Calculated properties

| Crystal | Case | Theory | Remark | Number of electrons the electrode gains from the defect, from Bader analysis | Bader effective charge of the Al atom (negative = electrons gained) [e] |
|---|---|---|---|---|---|
| Al replacing Hf in the TiN(001)/m-HfO₂(010)/TiN(001) MIM stack | in m-HfO₂, 3.3 Å from the outermost atomic plane of the electrode at interface 1, coordinated by 7 O, 9.4×10¹³ cm⁻² | LAK | one site in one model | -0.52 | 2.60 |